compound & space group & theory & result \\
\hline
CoRuAs4 & P2/m & r²SCAN & computed band gap 0.08 eV \\
Sc6Ni5Ru & Cmmm & r²SCAN & interband ε2 (0.5 eV) 76; interband ε2 (0.75 eV) 33; interband ε2 (1 eV) 16; interband ε2 (1.25 eV) 12; interband ε2 (1.5 eV) 9.5; interband ε2 (2 eV) 7.1 \\